Computed values

SrIrGe (P213), 193Ir Mössbauer spectrum / r2SCAN / Ir IS vs. Ir metal: 1.15 mm/s
Mg8Ir2Sn (Immm), 193Ir Mössbauer spectrum / r2SCAN / Ir IS vs. Ir metal: 0.59 mm/s
Mg-Ir-Pd-Ga compound Mg3IrPd2Ga3 (P-62m), 193Ir Mössbauer spectrum / r2SCAN / Ir IS vs. Ir metal: -0.04 mm/s
Y-Ir-Cu compound Y2IrCu2 (C2/c), 193Ir Mössbauer spectrum / r2SCAN / Ir IS vs. Ir metal: 1.79 mm/s
CaTiIr2Ge (I-4m2), 193Ir Mössbauer spectrum / r2SCAN / Ir IS vs. Ir metal: 1.77 mm/s
Ac2AgIrO8 (actinium silver iridium oxide) (P-1), 193Ir Mössbauer spectrum / r2SCAN / Ir IS vs. Ir metal: 1.40 mm/s
Rh-Ir-Cu compound RhIrCu (P4/nmm), 193Ir Mössbauer spectrum / r2SCAN / Ir IS vs. Ir metal: 0.36 mm/s
MgIrSb (magnesium iridium antimonide) (Pnma), 193Ir Mössbauer spectrum / r2SCAN / Ir IS vs. Ir metal: 0.08 mm/s
Ba3IrCl2 (C2/m), 193Ir Mössbauer spectrum / r2SCAN+rVV10 / Ir IS vs. Ir metal: 3.14 mm/s
La2NiIrGe4 (lanthanum nickel iridium germanide) (Amm2), 193Ir Mössbauer spectrum / r2SCAN / Ir IS vs. Ir metal: 0.31 mm/s
YTiIr (P4/nmm), 193Ir Mössbauer spectrum / r2SCAN / Ir IS vs. Ir metal: 2.63 mm/s
Ir-Cu-Zn compound IrCu2Zn8 (Immm), 193Ir Mössbauer spectrum / r2SCAN / Ir IS vs. Ir metal: -0.71 mm/s
Hf3Ni2Ir (Cmmm), 193Ir Mössbauer spectrum / r2SCAN / Ir IS vs. Ir metal: 1.64 mm/s
Sc2RhIrAl4 (Amm2), 193Ir Mössbauer spectrum / r2SCAN / Ir IS vs. Ir metal: 1.32 mm/s
Ti-V-Ir compound TiV5Ir2 (P-4m2), 193Ir Mössbauer spectrum / r2SCAN / Ir IS vs. Ir metal: 2.35 mm/s
LaIrCuGe2 (lanthanum iridium copper germanide) (I-4m2), 193Ir Mössbauer spectrum / r2SCAN / Ir IS vs. Ir metal: -0.13 mm/s
CaTiIr2Si (I-4m2), 193Ir Mössbauer spectrum / r2SCAN / Ir IS vs. Ir metal: 1.97 mm/s
Sr3Ir2Ge4 (strontium iridium germanide) (C2/m), 193Ir Mössbauer spectrum / r2SCAN / Ir IS vs. Ir metal: 0.02 mm/s
Ca-Ir-In compound Ca4IrIn (C2/c), 193Ir Mössbauer spectrum / r2SCAN / Ir IS vs. Ir metal: 1.67 mm/s
Rh5IrZn6 (Cmmm), 193Ir Mössbauer spectrum / r2SCAN / Ir IS vs. Ir metal: -1.01 mm/s
Co2IrGa3 (P4/mmm), 193Ir Mössbauer spectrum / r2SCAN / Ir IS vs. Ir metal: -1.06 mm/s
SrIrZn2Ga (P4/mmm), 193Ir Mössbauer spectrum / r2SCAN / Ir IS vs. Ir metal: 0.66 mm/s
SrNiIr2Ga4 (R-3m), 193Ir Mössbauer spectrum / r2SCAN / Ir IS vs. Ir metal: 0.24 mm/s
CeMnIrSi2 (cerium manganese iridium silicide) (I-4m2), 193Ir Mössbauer spectrum / r2SCAN / Ir IS vs. Ir metal: 0.18 mm/s
Pd3IrTe8 (palladium iridium telluride) (C2/m), 193Ir Mössbauer spectrum / r2SCAN+rVV10 / Ir IS vs. Ir metal: -0.64 mm/s
Zr-Ti-Ir-In compound ZrTi2Ir2In3 (Amm2), 193Ir Mössbauer spectrum / r2SCAN / Ir IS vs. Ir metal: 1.44 mm/s
CaRuIrSi2 (calcium ruthenium iridium silicide) (I-4m2), 193Ir Mössbauer spectrum / r2SCAN / Ir IS vs. Ir metal: 0.10 mm/s
SrRhIrGe2 (strontium rhodium iridium germanide) (P4/nmm), 193Ir Mössbauer spectrum / r2SCAN / Ir IS vs. Ir metal: 0.80 mm/s
Mg2Ir2Si (magnesium iridium silicide) (P4/mbm), 193Ir Mössbauer spectrum / r2SCAN / Ir IS vs. Ir metal: 0.14 mm/s
Sc-Ir-Cu compound Sc4Ir2Cu (R-3m), 193Ir Mössbauer spectrum / r2SCAN / Ir IS vs. Ir metal: 2.58 mm/s
La2IrPt3Ge4 (lanthanum iridium platinum germanide) (P-4m2), 193Ir Mössbauer spectrum / r2SCAN / Ir IS vs. Ir metal: -0.54 mm/s
Co-Ir compound Co3Ir (Imm2), 193Ir Mössbauer spectrum / r2SCAN / Ir IS vs. Ir metal: 1.02 mm/s